Computed values

Al4CuRu (space group P4/nmm, no. 129) / GGA-PBE / a: 4.135 Å / c: 11.64 Å / crystallographic density Dx: 4.550 g/cm³ / avg. NN distance rNN: 2.521 Å / shortest interatomic distance d_min: 2.506 Å